DFT results

(1 1 2) GaVO$_4$ surface (I-4) | r2SCAN | surface energy 0.71 J m⁻²